Relaxed structures from a DFT study of the etch step HF(g) → F (on 1 Ga) + H (on 1 O) (HF splitting its H-F bond, starting over Ga and O) on hydroxylated β-Ga2O3(010), with 5.8 terminal OH and 5.8 bridging OH per nm²

They can include metastable forms, forms that only their symmetry keeps from distorting, and reference structures, such as a clean host or a free molecule. Many lattices were held, and may come from another functional. Learned potentials proposed many of the starting structures, and made any amorphous part.

A slab (1 F, 48 Ga, 33 H and 88 O atoms), relaxed in r2SCAN+rVV10 with the first 64 atoms held:
170
Lattice="11.595 0 0 -2.9132 11.8541 0 0 0 25" pbc="T T F"
H 0.086 2.013 6
H 5.876 2.017 6.003
H 3.481 5.823 6.08
H 9.279 5.826 6.08
H 0.776 6.104 6.14
H 6.575 6.106 6.142
H 3.143 9.469 6.338
H 8.938 9.467 6.337
O 2.661 6.245 6.365
O 8.458 6.245 6.366
O -0.102 5.953 6.536
O 5.697 5.956 6.538
O 2.764 10.25 6.752
O 8.56 10.249 6.75
O -0.211 1.915 6.909
O 5.583 1.913 6.912
H -0.789 7.461 7.335
H 5.008 7.463 7.335
H 4.661 0.448 7.402
H 10.461 0.448 7.402
H -1.98 11.414 7.382
H 3.818 11.414 7.382
H 4.384 3.201 7.571
H 10.173 3.206 7.567
Ga 0.117 4.928 8.009
Ga 5.914 4.929 8.009
Ga 2.827 6.977 7.999
Ga 8.624 6.977 8
O 1.466 0.061 8.066
O 7.263 0.061 8.067
O -1.32 7.886 8.054
O 4.477 7.888 8.054
O 1.3 11.826 8.139
O 7.098 11.827 8.137
O 1.547 3.789 8.156
O 7.344 3.789 8.156
O 4.306 3.982 8.152
O 10.102 3.982 8.155
O 1.374 8.075 8.207
O 7.172 8.075 8.207
Ga 1.709 9.922 8.244
Ga 7.506 9.922 8.243
Ga 1.116 1.959 8.26
Ga 6.912 1.959 8.261
Ga 2.921 4.041 9.534
Ga 8.717 4.042 9.535
Ga 4.236 1.048 9.645
Ga 10.034 1.049 9.644
O 2.686 2.036 9.598
O 8.483 2.036 9.598
O 0.06 5.902 9.586
O 5.857 5.903 9.587
O 2.857 5.961 9.554
O 8.654 5.961 9.555
Ga -0.029 7.827 9.558
Ga 5.768 7.827 9.558
O 0.17 9.835 9.603
O 5.967 9.835 9.604
Ga -1.381 10.825 9.586
Ga 4.416 10.825 9.586
O 2.834 9.941 9.747
O 8.632 9.941 9.747
O 0.026 1.931 9.768
O 5.823 1.93 9.769
O -1.293 7.888 11.049
O 4.505 7.89 11.048
O 7.341 3.849 11.141
O 1.544 3.853 11.137
O 4.15 3.974 11.056
O 9.946 3.975 11.058
Ga -0.038 4.844 11.085
Ga 5.761 4.842 11.08
Ga 2.9 7.002 11.081
Ga 8.693 7.006 11.077
O 1.326 8.009 11.148
O 7.122 8.016 11.145
O 4.277 0.043 11.194
O 10.073 0.048 11.196
Ga 1.327 1.874 11.219
Ga 7.124 1.873 11.23
Ga 1.556 9.985 11.223
Ga 7.346 9.992 11.218
O -1.401 11.814 11.16
O 4.393 11.814 11.164
Ga 2.983 4.046 12.577
Ga 8.78 4.045 12.584
O 0.05 5.898 12.602
O 5.842 5.906 12.587
O 2.821 5.967 12.609
O 8.612 5.965 12.599
Ga -0.128 7.814 12.584
Ga 5.667 7.824 12.583
Ga 4.355 1.06 12.741
Ga 10.148 1.06 12.748
O 0.166 1.936 12.747
O 2.773 2.054 12.657
O 8.569 2.058 12.672
O 0.103 9.793 12.668
O 5.894 9.81 12.666
Ga -1.471 10.8 12.71
Ga 4.317 10.816 12.727
O 5.97 1.928 12.762
O 2.713 9.921 12.763
O 8.505 9.934 12.759
O 4.291 3.993 14.023
O 10.078 4.009 14.029
O -1.415 7.867 14.041
O 4.38 7.862 14.045
Ga 0.08 4.88 14.135
Ga 5.875 4.889 14.11
Ga 8.594 6.967 14.144
Ga 1.419 1.893 14.24
O 1.655 3.916 14.175
O 7.436 3.91 14.191
Ga 2.802 6.955 14.166
O 1.239 7.944 14.208
O 7.034 7.954 14.176
Ga 7.243 9.968 14.249
O 4.283 0.018 14.264
O 10.087 0.048 14.291
Ga 7.222 1.901 14.28
Ga 1.454 9.947 14.261
O -1.419 11.82 14.259
O 4.368 11.829 14.284
Ga 3.196 3.983 15.543
O 0.043 2.049 15.628
O 2.796 2.132 15.61
Ga 9.009 4.014 15.565
O 5.889 5.945 15.642
Ga -0.309 7.837 15.568
Ga 5.502 7.85 15.56
O 0.044 9.704 15.649
O 5.862 9.7 15.624
O 5.846 1.963 15.691
O 8.59 2.168 15.66
O 0.085 5.933 15.668
O 2.854 5.884 15.707
O 8.621 5.917 15.687
Ga 4.238 1.02 15.822
O 2.754 9.897 15.776
O 8.551 9.887 15.783
Ga -1.403 10.818 15.812
Ga 4.412 10.811 15.839
Ga 10.051 1.078 15.854
H 5.743 2.76 16.25
H -0.4 5.426 16.38
H 5.432 5.464 16.372
H 3.382 6.392 16.395
H 9.166 6.422 16.367
H 0.397 2.38 16.478
H 2.217 10.308 16.497
H 7.99 10.331 16.469
O 4.518 4.014 16.9
O 10.23 4.131 16.977
O -1.405 7.537 17.047
O 4.437 7.52 17.053
H -1.883 8.319 17.341
O 1.516 11.839 17.303
O 7.369 11.85 17.302
O -1.428 11.738 17.412
H 4.048 8.3 17.46
O 4.617 11.548 17.473
H 1.577 1.39 17.735
H -2.351 11.701 17.733
H 6.49 11.706 17.706
H 6.746 0.183 17.752
H 4.189 3.929 17.8
H 9.866 4.313 17.848
H 0.673 11.678 17.751
F 1.406 2.32 17.994

A slab (1 F, 48 Ga, 33 H and 88 O atoms), relaxed in r2SCAN+rVV10 with the first 64 atoms held:
170
Lattice="11.595 0 0 -2.9132 11.8541 0 0 0 25" pbc="T T F"
H 0.086 2.013 6
H 5.876 2.017 6.003
H 3.481 5.823 6.08
H 9.279 5.826 6.08
H 0.776 6.104 6.14
H 6.575 6.106 6.142
H 3.143 9.469 6.338
H 8.938 9.467 6.337
O 2.661 6.245 6.365
O 8.458 6.245 6.366
O -0.102 5.953 6.536
O 5.697 5.956 6.538
O 2.764 10.25 6.752
O 8.56 10.249 6.75
O -0.211 1.915 6.909
O 5.583 1.913 6.912
H -0.789 7.461 7.335
H 5.008 7.463 7.335
H 4.661 0.448 7.402
H 10.461 0.448 7.402
H -1.98 11.414 7.382
H 3.818 11.414 7.382
H 4.384 3.201 7.571
H 10.173 3.206 7.567
Ga 0.117 4.928 8.009
Ga 5.914 4.929 8.009
Ga 2.827 6.977 7.999
Ga 8.624 6.977 8
O 1.466 0.061 8.066
O 7.263 0.061 8.067
O -1.32 7.886 8.054
O 4.477 7.888 8.054
O 1.3 11.826 8.139
O 7.098 11.827 8.137
O 1.547 3.789 8.156
O 7.344 3.789 8.156
O 4.306 3.982 8.152
O 10.102 3.982 8.155
O 1.374 8.075 8.207
O 7.172 8.075 8.207
Ga 1.709 9.922 8.244
Ga 7.506 9.922 8.243
Ga 1.116 1.959 8.26
Ga 6.912 1.959 8.261
Ga 2.921 4.041 9.534
Ga 8.717 4.042 9.535
Ga 4.236 1.048 9.645
Ga 10.034 1.049 9.644
O 2.686 2.036 9.598
O 8.483 2.036 9.598
O 0.06 5.902 9.586
O 5.857 5.903 9.587
O 2.857 5.961 9.554
O 8.654 5.961 9.555
Ga -0.029 7.827 9.558
Ga 5.768 7.827 9.558
O 0.17 9.835 9.603
O 5.967 9.835 9.604
Ga -1.381 10.825 9.586
Ga 4.416 10.825 9.586
O 2.834 9.941 9.747
O 8.632 9.941 9.747
O 0.026 1.931 9.768
O 5.823 1.93 9.769
O 4.505 7.889 11.047
O 7.344 3.85 11.143
O 1.543 3.852 11.136
O 4.15 3.971 11.055
O 9.948 3.974 11.058
Ga -0.038 4.847 11.087
Ga 5.761 4.838 11.078
Ga 2.898 7.005 11.078
Ga 8.695 6.999 11.081
O -1.293 7.886 11.052
O 1.326 8.012 11.148
O 7.124 8.011 11.144
O 4.275 0.049 11.197
O 10.076 0.044 11.193
Ga 1.324 1.876 11.222
Ga 7.124 1.872 11.23
Ga 1.553 9.989 11.221
Ga 7.349 9.986 11.219
O -1.405 11.819 11.158
O 4.396 11.815 11.164
Ga 2.981 4.047 12.575
Ga 8.787 4.039 12.587
O 0.044 5.901 12.604
O 5.849 5.9 12.585
O 2.817 5.964 12.602
O 8.623 5.962 12.61
Ga -0.131 7.819 12.589
Ga 5.671 7.817 12.58
Ga 4.355 1.071 12.743
Ga 10.147 1.056 12.741
O 2.769 2.061 12.664
O 8.569 2.053 12.673
O 0.101 9.8 12.657
O 5.894 9.804 12.661
Ga -1.474 10.805 12.707
Ga 4.32 10.816 12.727
O 0.158 1.944 12.756
O 5.973 1.933 12.762
O 2.709 9.935 12.762
O 8.51 9.922 12.759
O 4.292 3.999 14.02
O 10.089 3.975 14.032
O 4.377 7.858 14.031
Ga 0.068 4.889 14.139
Ga 5.882 4.89 14.112
Ga 8.612 6.98 14.147
O -1.396 7.87 14.066
Ga 1.412 1.912 14.245
O 1.639 3.915 14.174
O 7.44 3.903 14.203
Ga 2.799 6.953 14.156
O 1.245 7.949 14.194
O 7.037 7.947 14.174
Ga 7.235 9.943 14.246
O -1.428 11.836 14.245
O 4.278 0.044 14.272
O 10.083 0.022 14.27
Ga 7.224 1.896 14.282
Ga 1.446 9.971 14.252
O 4.371 11.826 14.287
Ga 3.201 4.002 15.54
O 2.779 2.164 15.649
Ga 9.008 4.006 15.57
O 5.889 5.955 15.639
Ga -0.234 7.846 15.578
Ga 5.471 7.845 15.561
O 0.035 9.727 15.603
O 5.842 9.69 15.619
O 5.845 1.968 15.686
O 8.622 2.155 15.657
O 0.041 5.931 15.673
O 2.83 5.885 15.696
O 8.619 5.91 15.676
Ga 4.224 1.037 15.841
Ga 10.051 1.024 15.835
O 0.099 1.969 15.767
O 2.742 9.888 15.764
O 8.537 9.874 15.796
Ga -1.415 10.818 15.794
Ga 4.391 10.804 15.842
H 5.778 2.753 16.265
H -0.459 5.422 16.381
H 5.426 5.455 16.358
H 3.349 6.412 16.388
H 9.129 6.364 16.392
H 0.673 1.59 16.47
H 2.197 10.248 16.503
H 7.981 10.335 16.477
O 4.54 4.041 16.889
O 4.374 7.504 17.03
O 10.094 4.31 17.05
O -1.424 7.657 17.083
H -2.029 8.404 17.166
O 4.408 0.005 17.317
O -1.414 11.849 17.302
O 7.323 11.819 17.305
H 10.533 3.525 17.392
H 3.906 8.261 17.396
O 4.584 11.545 17.474
F 0.909 7.824 17.64
H 0.629 11.735 17.736
H 6.432 11.685 17.688
H 6.694 0.14 17.767
H 4.248 4.091 17.804
H -0.069 7.773 17.783
H -2.255 11.737 17.773

A slab (1 F, 48 Ga, 33 H and 88 O atoms), relaxed in r2SCAN+rVV10 with the first 64 atoms held:
170
Lattice="11.595 0 0 -2.9132 11.8541 0 0 0 25" pbc="T T F"
H 0.086 2.013 6
H 5.876 2.017 6.003
H 3.481 5.823 6.08
H 9.279 5.826 6.08
H 0.776 6.104 6.14
H 6.575 6.106 6.142
H 3.143 9.469 6.338
H 8.938 9.467 6.337
O 2.661 6.245 6.365
O 8.458 6.245 6.366
O -0.102 5.953 6.536
O 5.697 5.956 6.538
O 2.764 10.25 6.752
O 8.56 10.249 6.75
O -0.211 1.915 6.909
O 5.583 1.913 6.912
H -0.789 7.461 7.335
H 5.008 7.463 7.335
H 4.661 0.448 7.402
H 10.461 0.448 7.402
H -1.98 11.414 7.382
H 3.818 11.414 7.382
H 4.384 3.201 7.571
H 10.173 3.206 7.567
Ga 0.117 4.928 8.009
Ga 5.914 4.929 8.009
Ga 2.827 6.977 7.999
Ga 8.624 6.977 8
O 1.466 0.061 8.066
O 7.263 0.061 8.067
O -1.32 7.886 8.054
O 4.477 7.888 8.054
O 1.3 11.826 8.139
O 7.098 11.827 8.137
O 1.547 3.789 8.156
O 7.344 3.789 8.156
O 4.306 3.982 8.152
O 10.102 3.982 8.155
O 1.374 8.075 8.207
O 7.172 8.075 8.207
Ga 1.709 9.922 8.244
Ga 7.506 9.922 8.243
Ga 1.116 1.959 8.26
Ga 6.912 1.959 8.261
Ga 2.921 4.041 9.534
Ga 8.717 4.042 9.535
Ga 4.236 1.048 9.645
Ga 10.034 1.049 9.644
O 2.686 2.036 9.598
O 8.483 2.036 9.598
O 0.06 5.902 9.586
O 5.857 5.903 9.587
O 2.857 5.961 9.554
O 8.654 5.961 9.555
Ga -0.029 7.827 9.558
Ga 5.768 7.827 9.558
O 0.17 9.835 9.603
O 5.967 9.835 9.604
Ga -1.381 10.825 9.586
Ga 4.416 10.825 9.586
O 2.834 9.941 9.747
O 8.632 9.941 9.747
O 0.026 1.931 9.768
O 5.823 1.93 9.769
O 4.51 7.886 11.05
O 7.346 3.849 11.136
O 1.539 3.852 11.135
O 4.148 3.97 11.056
O 9.946 3.973 11.057
Ga -0.04 4.847 11.085
Ga 5.761 4.832 11.071
Ga 2.899 7.01 11.075
Ga 8.701 7.002 11.079
O -1.289 7.89 11.062
O 1.326 8.014 11.147
O 7.128 8.01 11.143
O 10.08 0.043 11.194
O 4.272 0.052 11.201
Ga 1.323 1.876 11.227
Ga 7.125 1.868 11.227
Ga 1.551 9.992 11.219
Ga 7.353 9.986 11.221
O -1.408 11.819 11.159
O 4.4 11.81 11.166
Ga 2.973 4.048 12.572
Ga 8.779 4.04 12.58
O 0.039 5.906 12.598
O 5.867 5.893 12.578
O 2.808 5.964 12.594
O 8.64 5.97 12.609
Ga -0.125 7.822 12.601
Ga 5.688 7.81 12.576
Ga 4.353 1.078 12.75
Ga 10.148 1.055 12.745
O 8.569 2.049 12.667
O 2.767 2.066 12.667
O 0.1 9.799 12.656
O 5.898 9.793 12.666
Ga -1.475 10.809 12.713
Ga 4.325 10.808 12.728
O 0.157 1.947 12.761
O 5.97 1.937 12.752
O 2.709 9.933 12.754
O 8.516 9.908 12.759
O 4.276 4.034 14.024
O 10.08 3.988 14.023
O 4.404 7.8 14.029
Ga 0.067 4.891 14.127
Ga 5.881 4.878 14.096
O -1.384 7.862 14.128
O 1.632 3.918 14.175
O 7.434 3.889 14.181
Ga 2.8 6.948 14.15
Ga 8.628 6.979 14.154
O 1.243 7.933 14.192
O 7.042 7.932 14.192
Ga 1.453 9.999 14.247
O 10.082 0.019 14.269
O 4.291 0.064 14.289
Ga 1.406 1.907 14.259
Ga 7.223 1.884 14.271
Ga 7.246 9.942 14.253
O -1.432 11.834 14.251
O 4.366 11.817 14.287
Ga 3.189 4.007 15.545
O 5.831 2.005 15.636
O 8.623 2.147 15.645
O 2.779 2.174 15.643
Ga 9.019 3.985 15.558
Ga -0.175 7.853 15.589
Ga 5.462 7.87 15.568
O 5.846 9.699 15.621
O 0.058 9.757 15.564
O 2.811 9.787 15.65
O -0.035 5.915 15.664
O 2.805 5.897 15.706
O 5.952 5.927 15.678
O 8.55 5.896 15.692
Ga 10.044 0.999 15.85
O 0.091 1.955 15.788
O 8.557 9.843 15.762
Ga -1.412 10.802 15.805
Ga 4.229 1.047 15.873
Ga 4.376 10.804 15.854
H 7.603 5.944 15.966
H 5.853 2.724 16.29
H -0.559 5.376 16.349
H 5.417 5.421 16.363
H 3.364 6.408 16.384
H 0.664 1.525 16.472
H 2.361 9.637 16.514
H 8.006 10.216 16.491
O 4.533 4.099 16.888
O 10.123 4.281 17.032
O 4.406 7.449 17.036
H 10.657 3.504 17.234
O 1.476 0.04 17.268
O 7.28 11.807 17.323
O 4.491 0.205 17.433
O -0.337 7.966 17.45
H 3.919 8.155 17.48
O 4.499 11.552 17.479
H 6.393 11.688 17.713
H 4.239 4.149 17.803
H 0.908 8.468 17.82
H -2.226 11.706 17.8
H 0.741 11.779 17.827
H 3.622 11.839 17.782
H -0.523 7.123 17.878
F 1.861 8.826 17.941

A slab (1 F, 48 Ga, 33 H and 88 O atoms), relaxed in r2SCAN+rVV10 with the first 64 atoms held:
170
Lattice="11.595 0 0 -2.9132 11.8541 0 0 0 25" pbc="T T F"
H 0.086 2.013 6
H 5.876 2.017 6.003
H 3.481 5.823 6.08
H 9.279 5.826 6.08
H 0.776 6.104 6.14
H 6.575 6.106 6.142
H 3.143 9.469 6.338
H 8.938 9.467 6.337
O 2.661 6.245 6.365
O 8.458 6.245 6.366
O -0.102 5.953 6.536
O 5.697 5.956 6.538
O 2.764 10.25 6.752
O 8.56 10.249 6.75
O -0.211 1.915 6.909
O 5.583 1.913 6.912
H -0.789 7.461 7.335
H 5.008 7.463 7.335
H 4.661 0.448 7.402
H 10.461 0.448 7.402
H -1.98 11.414 7.382
H 3.818 11.414 7.382
H 4.384 3.201 7.571
H 10.173 3.206 7.567
Ga 0.117 4.928 8.009
Ga 5.914 4.929 8.009
Ga 2.827 6.977 7.999
Ga 8.624 6.977 8
O 1.466 0.061 8.066
O 7.263 0.061 8.067
O -1.32 7.886 8.054
O 4.477 7.888 8.054
O 1.3 11.826 8.139
O 7.098 11.827 8.137
O 1.547 3.789 8.156
O 7.344 3.789 8.156
O 4.306 3.982 8.152
O 10.102 3.982 8.155
O 1.374 8.075 8.207
O 7.172 8.075 8.207
Ga 1.709 9.922 8.244
Ga 7.506 9.922 8.243
Ga 1.116 1.959 8.26
Ga 6.912 1.959 8.261
Ga 2.921 4.041 9.534
Ga 8.717 4.042 9.535
Ga 4.236 1.048 9.645
Ga 10.034 1.049 9.644
O 2.686 2.036 9.598
O 8.483 2.036 9.598
O 0.06 5.902 9.586
O 5.857 5.903 9.587
O 2.857 5.961 9.554
O 8.654 5.961 9.555
Ga -0.029 7.827 9.558
Ga 5.768 7.827 9.558
O 0.17 9.835 9.603
O 5.967 9.835 9.604
Ga -1.381 10.825 9.586
Ga 4.416 10.825 9.586
O 2.834 9.941 9.747
O 8.632 9.941 9.747
O 0.026 1.931 9.768
O 5.823 1.93 9.769
O -1.291 7.89 11.047
O 1.552 3.853 11.145
O 7.338 3.855 11.136
O 4.141 3.974 11.086
O 9.942 3.976 11.058
Ga -0.036 4.836 11.081
Ga 5.755 4.846 11.09
Ga 2.905 6.992 11.087
Ga 8.699 7.004 11.077
O 4.512 7.881 11.054
O 1.332 8.005 11.14
O 7.125 8.009 11.148
O 4.277 0.046 11.192
O 10.068 0.047 11.191
Ga 1.333 1.883 11.203
Ga 7.121 1.879 11.229
Ga 1.558 9.983 11.215
Ga 7.345 9.99 11.219
O -1.395 11.825 11.15
O 4.389 11.82 11.164
Ga 2.989 4.052 12.638
Ga 8.77 4.052 12.583
O 0.051 5.893 12.593
O 5.814 5.881 12.62
O 2.823 5.975 12.629
O 8.607 5.967 12.6
Ga -0.119 7.811 12.577
Ga 5.688 7.816 12.587
O 0.107 9.799 12.649
Ga 4.361 1.066 12.732
Ga 10.133 1.061 12.738
O 0.142 1.95 12.706
O 2.77 2.048 12.687
O 8.559 2.063 12.669
O 5.911 9.818 12.659
O 2.727 9.916 12.743
Ga -1.465 10.803 12.692
Ga 4.33 10.813 12.724
O 5.959 1.957 12.761
O 8.515 9.939 12.752
O 10.071 4.008 14.028
O -1.41 7.87 14.033
O 4.416 7.912 14.043
Ga 5.802 4.849 14.148
Ga 0.077 4.876 14.122
O 4.305 0.003 14.243
Ga 1.377 1.897 14.175
O 1.634 3.877 14.186
O 7.415 3.922 14.191
O 4.186 3.993 14.168
Ga 2.834 7.013 14.156
Ga 8.606 6.958 14.152
O 1.241 7.956 14.166
O 7.063 7.966 14.174
Ga 1.465 9.931 14.231
O -1.417 11.837 14.227
O 10.106 0.066 14.29
Ga 7.23 1.922 14.275
Ga 7.272 9.98 14.252
O 4.361 11.841 14.279
O 0.101 2.02 15.642
O 8.6 2.169 15.646
Ga 8.998 4.021 15.566
O 0.121 5.963 15.624
O 5.908 5.963 15.633
Ga -0.296 7.851 15.553
Ga 5.549 7.866 15.557
O 0.07 9.713 15.627
O 5.903 9.723 15.614
O 2.834 1.981 15.705
O 5.86 2.011 15.687
O 8.645 5.918 15.703
O 2.909 6.052 15.732
O 2.792 9.866 15.727
Ga 4.394 0.916 15.828
Ga 3.031 4.117 15.756
O 8.581 9.924 15.796
Ga -1.373 10.837 15.792
Ga 4.44 10.806 15.826
Ga 10.071 1.1 15.855
H 5.63 2.832 16.2
H 0.255 2.75 16.28
H -0.225 5.446 16.392
H 5.456 5.484 16.371
H 9.209 6.417 16.373
H 3.426 6.565 16.421
H 2.283 1.7 16.474
H 2.263 10.2 16.487
H 8.034 10.395 16.48
O 4.59 4.012 16.87
O 10.269 4.055 16.934
F 1.68 3.876 16.986
O -1.378 7.542 17.036
O 4.559 7.589 17.105
O 1.716 0.022 17.285
O 10.322 0.022 17.298
H -1.866 8.318 17.332
O 1.622 11.796 17.343
O 4.623 11.514 17.473
H 4.283 8.385 17.569
H 0.844 0.179 17.68
H 0.739 11.667 17.728
H 6.537 11.71 17.704
H 6.724 0.077 17.788
H 4.364 3.97 17.805
H 9.96 4.187 17.834

A slab (1 F, 48 Ga, 33 H and 88 O atoms), relaxed in r2SCAN+rVV10 with the first 64 atoms held:
170
Lattice="11.595 0 0 -2.9132 11.8541 0 0 0 25" pbc="T T F"
H 0.086 2.013 6
H 5.876 2.017 6.003
H 3.481 5.823 6.08
H 9.279 5.826 6.08
H 0.776 6.104 6.14
H 6.575 6.106 6.142
H 3.143 9.469 6.338
H 8.938 9.467 6.337
O 2.661 6.245 6.365
O 8.458 6.245 6.366
O -0.102 5.953 6.536
O 5.697 5.956 6.538
O 2.764 10.25 6.752
O 8.56 10.249 6.75
O -0.211 1.915 6.909
O 5.583 1.913 6.912
H -0.789 7.461 7.335
H 5.008 7.463 7.335
H 4.661 0.448 7.402
H 10.461 0.448 7.402
H -1.98 11.414 7.382
H 3.818 11.414 7.382
H 4.384 3.201 7.571
H 10.173 3.206 7.567
Ga 0.117 4.928 8.009
Ga 5.914 4.929 8.009
Ga 2.827 6.977 7.999
Ga 8.624 6.977 8
O 1.466 0.061 8.066
O 7.263 0.061 8.067
O -1.32 7.886 8.054
O 4.477 7.888 8.054
O 1.3 11.826 8.139
O 7.098 11.827 8.137
O 1.547 3.789 8.156
O 7.344 3.789 8.156
O 4.306 3.982 8.152
O 10.102 3.982 8.155
O 1.374 8.075 8.207
O 7.172 8.075 8.207
Ga 1.709 9.922 8.244
Ga 7.506 9.922 8.243
Ga 1.116 1.959 8.26
Ga 6.912 1.959 8.261
Ga 2.921 4.041 9.534
Ga 8.717 4.042 9.535
Ga 4.236 1.048 9.645
Ga 10.034 1.049 9.644
O 2.686 2.036 9.598
O 8.483 2.036 9.598
O 0.06 5.902 9.586
O 5.857 5.903 9.587
O 2.857 5.961 9.554
O 8.654 5.961 9.555
Ga -0.029 7.827 9.558
Ga 5.768 7.827 9.558
O 0.17 9.835 9.603
O 5.967 9.835 9.604
Ga -1.381 10.825 9.586
Ga 4.416 10.825 9.586
O 2.834 9.941 9.747
O 8.632 9.941 9.747
O 0.026 1.931 9.768
O 5.823 1.93 9.769
O -1.29 7.892 11.046
O 4.512 7.885 11.048
O 1.555 3.85 11.144
O 7.339 3.853 11.137
O 4.146 3.971 11.082
O 9.944 3.979 11.058
Ga -0.032 4.836 11.083
Ga 5.757 4.846 11.093
Ga 2.904 7.002 11.076
Ga 8.7 7.007 11.074
O 1.33 8.008 11.141
O 7.125 8.013 11.144
O -1.397 11.824 11.15
O 4.273 0.05 11.2
O 10.069 0.051 11.193
Ga 1.335 1.882 11.202
Ga 7.118 1.875 11.229
Ga 1.556 9.989 11.216
Ga 7.34 9.996 11.218
O 4.391 11.817 11.168
Ga 2.998 4.045 12.632
Ga 8.771 4.056 12.581
O 0.05 5.894 12.597
O 5.817 5.885 12.622
O 2.818 5.966 12.603
O 8.606 5.97 12.594
Ga -0.122 7.812 12.577
Ga 5.693 7.819 12.575
Ga 10.133 1.069 12.738
O 0.147 1.95 12.706
O 2.778 2.044 12.692
O 8.558 2.07 12.673
O 0.105 9.798 12.654
O 5.907 9.82 12.663
O 2.716 9.928 12.739
O 8.513 9.938 12.749
Ga -1.466 10.801 12.692
Ga 4.323 10.815 12.736
Ga 4.364 1.049 12.757
O 5.959 1.948 12.761
O 10.066 4.018 14.031
O -1.421 7.872 14.027
O 4.406 7.892 14.016
Ga 0.076 4.878 14.129
Ga 2.821 6.997 14.12
Ga 8.595 6.958 14.146
Ga 1.385 1.892 14.174
O 1.634 3.877 14.179
O 7.407 3.941 14.2
O 4.19 4.014 14.164
Ga 5.801 4.88 14.168
O 1.236 7.951 14.172
O 7.052 7.965 14.168
Ga 1.461 9.929 14.247
O -1.411 11.833 14.225
O 10.114 0.071 14.289
Ga 7.228 1.93 14.273
Ga 7.282 9.985 14.251
O 4.368 11.847 14.29
O 1.407 11.851 14.286
Ga 5.512 7.895 15.529
O 0.102 2.027 15.636
O 8.599 2.177 15.644
Ga 8.986 4.028 15.565
O 0.093 5.966 15.635
Ga -0.325 7.851 15.555
O 0.07 9.705 15.636
O 5.931 9.73 15.624
O 2.862 9.865 15.624
O 2.842 1.978 15.69
O 5.855 2.038 15.655
Ga 3.021 4.085 15.742
O 8.62 5.924 15.7
O 2.873 6.023 15.69
O 5.865 6.003 15.676
Ga 10.073 1.111 15.85
O 8.591 9.93 15.797
Ga -1.361 10.845 15.797
Ga 4.466 10.827 15.846
Ga 4.422 0.906 15.879
H 5.645 2.85 16.181
H 0.277 2.748 16.28
H 2.861 9.146 16.279
H -0.273 5.447 16.395
H 5.385 5.501 16.386
H 9.18 6.43 16.372
H 3.306 6.533 16.418
H 2.299 1.695 16.465
H 8.039 10.398 16.477
O 4.572 4.052 16.874
O 10.255 4.079 16.935
F 1.671 3.863 16.982
O -1.424 7.556 17.031
O 4.272 7.848 16.956
O 1.715 0.039 17.281
O 10.309 0.039 17.299
H -1.921 8.339 17.291
O 4.585 0.246 17.53
O 4.6 11.539 17.491
H 0.839 0.202 17.663
H 6.525 11.747 17.715
H 6.648 -0.001 17.799
H 4.34 3.903 17.797
H 9.942 4.138 17.842
H 4.568 8.199 17.801
H 0.82 11.77 17.851
